Computed values

Calculations on a (001) slab of LaPt$_{2}$Al$_{2}$ (P4/nmm) with DFT (PBEsol) yield a surface energy of 1.43 J/m2.

Calculations on La7YAg8O16 (P-1) with r2SCANh yield a volume of 19.0 Å³/atom.

With r2SCAN meta-GGA, we obtain for TbRhSn (P-62m) an energy of the cheapest swap of two unlike atoms of 1.84 eV.

With r2SCAN+U, we obtain for LiFeGe$_{2}$O$_{6}$ (C2/c) a net magnetic moment of 0.00 μB/atom.

Calculations on a (010) slab of YHf$_{3}$Ir$_{2}$ (Pmc2$_{1}$) with r2SCAN meta-GGA yield a surface energy of 1.47 J/m2.

Calculations on Dy$_{3}$Se$_{4}$ (I$\bar{4}$3d) with r2SCAN+rVV10 (remark: 4f moments left out) yield a net magnetic moment of 0.00 μB/atom.

With HSE06, as a correction to r2SCAN+rVV10, we obtain for a (001) slab of AgHg$_{2}$InTe$_{4}$ (I$\bar{4}$2m) an ionisation energy by HSE06 at the most stable face of 5.11 eV and an electron affinity by HSE06 of 4.53 eV.

With r2SCAN meta-GGA, we obtain for YIr$_{4}$B$_{4}$ (P4$_{2}$/n) a net magnetic moment of 0.00 μB/atom.

With r2SCAN+rVV10, we obtain for the (110) surface of Cs2RbSbCl6 (Fm-3m) (remark: the crystal distorts in a learned potential) a semilocal electron affinity of 1.97 eV and a semilocal ionisation energy of 5.58 eV.

With r2SCAN+rVV10, we obtain for As$_{2}$Se$_{2}$S (C2/m) a volume of 23.7 Å³/atom.

Calculations on La$_{3}$SnO$_{6}$ (R$\bar{3}$) with r2SCAN meta-GGA yield a formation energy of -3.13 eV/atom.

With r2SCAN meta-GGA, we obtain for DyMn$_{2}$O$_{6}$ (P$\bar{3}$1m) (remark: 4f levels left out) a calculated band gap of 0.00 eV.

With a fit to the RPA's screening (on r2SCAN's bands), we obtain for Sr$_{3}$ZnNb$_{2}$O$_{9}$ (strontium zinc niobate) (P$\bar{3}$m1) an inverse range of the screening of 1.42 Å⁻¹.

Calculations on Cl in an interstitial position in GeS$_{2}$ (germanium disulphide) (I$\bar{4}$2d) with r2SCAN, against HSE06's band edges yield a defect's donor level, below the conduction-band bottom of 1.70 eV, a defect's acceptor level, above the valence-band top of 2.12 eV and a defect's deepest level, from the nearer band edge of 1.70 eV.

Calculations on MgVSi$_{2}$O$_{6}$ (C2/c) with HSE06 hybrid DFT yield a calculated least direct gap of 3.10 eV.

With r2SCAN meta-GGA, we obtain for Li$_{3}$Al$_{2}$ (R$\bar{3}$m) a volume of 16.2 Å³/atom.